Simulation summary

crystal & symmetry & theory & result \\
\hline
yttrium platinum aluminum germanide Y$_{3}$PtAl$_{3}$Ge$_{2}$ & P$\bar{6}$2m, No. 189 & r2SCAN meta-GGA & average interband contribution to Im(ε) in the 800–2500 nm range 15 \\
Cu2ZnSnTe2Se2 & Fmm2 & HSE06 hybrid DFT & computed smallest direct band-gap energy E$_{g}$,dir 0.37 eV; computed fundamental gap including spin–orbit effects 0.17 eV; computed smallest same-k valence-to-conduction gap with SOC 0.27 eV \\
CmCO & C2/m & r2SCAN meta-GGA & computed smallest direct band-gap energy E$_{g}$,dir 2.59 eV \\
scandium tantalum carbide ScTaC$_{2}$ & R$\bar{3}$m, No. 166 & r2SCAN meta-GGA & Im ε$_{inter}$ at ħω = 3 eV 10; Im ε$_{inter}$ at ħω = 5 eV 9.7 \\
V2Pd5Pt5 & C2/m & r2SCAN meta-GGA & bulk resistivity times mean free path along the axis where the product is largest 22.5 ×10⁻¹⁶ Ω m² \\
rubidium scandium sulfide RbScS$_{2}$ & R$\bar{3}$m, No. 166 & r2SCAN meta-GGA & ⟨V$_{Bader}$⟩(Rb) 26.0 Å3; ⟨V$_{Bader}$⟩(Sc) 10.4 Å3; ⟨V$_{Bader}$⟩(S) 30.5 Å3 \\
Hf4RuIr3 & I4/mmm & r2SCAN meta-GGA & shortest Hf–Ir bond length 2.72 angstrom; shortest Hf–Ru bond length 2.82 angstrom \\
thallium magnesium chromium fluoride TlMgCrF$_{6}$ & Ima2, No. 46 & r2SCAN+U shifted to the HSE06 gap & index of refraction for a-polarized light (589 nm) 1.58; real part of the refractive index for E ∥ b at 589 nm 1.57; n (E ∥ c, λ = 589 nm) 1.58 \\